With r2SCAN+U, we obtain for a pair of Si_W and W_Si antisite defects in WSi2O6 (C2/c, monoclinic) (charge: 0) an E_f (close antisite pair) of 2.21 eV.

With DD-RSH-CAM, we obtain for the O vacancy in high-temperature La2WO6 (crystallographic site 2a located at 0, 0.01, 0.54) (remark: further charges may be stable) a (+2/+1) double donor level above the valence band of 4.14 eV and a (+2/+1) double donor level below the conduction band of 1.47 eV.